First-principles data

## KNa4CuO2Se in No. 123
MACE-MPA-0 (machine-learned potential) results
remark: without LO-TO splitting
highest zone-center phonon frequency: 626 cm⁻¹

## ZrTaO4F in No. 17
SevenNet-l3i5 (machine-learned potential) results
elastic Debye temperature: 432.2 K

## ordered Cd0.25Zn0.75S in No. 160
PET-MAD-S 1.6 (machine-learned potential) results
volume: 21.0 Å³ per atom

## Pb2Se3S in Fmm2
BEEF-vdW results
highest zone-centre vibration of the computed cell: 348.8 cm⁻¹

## Cs2CaMgAs2 in No. 115
DFT-PBEsol results
static dielectric constant: 12.4

## Mg3Nb2O8 in No. 12
DFT-HSE06 results
computed band gap: 5.95 eV

## Hg4O2TeS in No. 8
SOGGA results
volume: 21.4 Å³ per atom

## LiCaAs in No. 187
DFT-r2SCAN results
remark: doubtful
hole mass (harmonic mean over directions): 0.745 m_e

## Y4SbS3 in No. 65
rSCAN results
density of states within about 0.2 eV of the Fermi level: 0.369 states/eV per atom

## defect chalcopyrite CoGa2S4
r2SCAN+rVV10 results
net magnetic moment: 0.43 μB per atom

## SrPdH4 in No. 71, sheared by +1.5% between the [001] and [100] axes
vdW-DF2 results
remark: without LO-TO splitting
highest zone-center phonon frequency: 1831 cm⁻¹

## K2AgF3 in No. 71
DFT-PBEsol results
static dielectric constant: 10.7